Simulation summary

formula	symmetry	functional	result	expt.
LiCr2SbO6	No. 31	DFT (r2SCAN)	density 5.27 g/cm^3; cohesive energy (E_coh) 4.93 eV per atom	-
KNaMn2O4	P21/m	r2SCAN+U+rVV10	density 3.96 g/cm^3	-
RbClF2	No. 123	r2SCAN+rVV10	density 3.10 g/cm^3; formation energy with respect to competing phases 10 meV/atom; cohesive energy (E_coh) 2.82 eV per atom	-
FeCoPt2	Imm2	r2SCAN+rVV10	density 15.54 g/cm^3; formation energy with respect to competing phases 37 meV/atom; cohesive energy (E_coh) 5.79 eV per atom; electronic DOS g(EF) 0.52 per eV per atom	-
bismuth tantalate	No. 36	DFT (r2SCAN)	density 9.04 g/cm^3; cohesive energy (E_coh) 6.01 eV per atom	BiTaO4 (phase not stated): density = 9.149 g/cm³ (from XRD lattice parameters)
vaesite (nickel disulfide)	-	DFT (PBE)	density 4.60 g/cm^3; formation energy with respect to competing phases 54 meV/atom; cohesive energy (E_coh) 3.87 eV per atom; electronic DOS g(EF) 0.76 per eV per atom	density = 4.435 g/cm³ (300 K)
Rh2Cu5	No. 166	DFT (r2SCAN)	density 10.10 g/cm^3; formation energy with respect to competing phases 38 meV/atom; cohesive energy (E_coh) 4.30 eV per atom; electronic DOS g(EF) 0.57 per eV per atom	-
NaCuTi2O6	No. 65	DFT (r2SCAN)	density 4.32 g/cm^3; cohesive energy (E_coh) 5.55 eV per atom; electronic DOS g(EF) 0.011 per eV per atom	-
SbC2F3	No. 6	r2SCAN+rVV10	density 4.10 g/cm^3; formation energy with respect to competing phases 27 meV/atom; cohesive energy (E_coh) 5.13 eV per atom	-
Hg3Te2I2	No. 74	r2SCAN+D3	density 7.23 g/cm^3; formation energy with respect to competing phases 24 meV/atom	Hg3Te2I2 (phase not stated): density = 7.08 g/cm³ (powder)
RbCaRh4P4	No. 123	DFT (r2SCAN)	density 5.96 g/cm^3; cohesive energy (E_coh) 4.73 eV per atom; electronic DOS g(EF) 0.42 per eV per atom	-
Tl2AgAuCl4	No. 132	r2SCAN+rVV10	density 6.92 g/cm^3; cohesive energy (E_coh) 2.97 eV per atom	-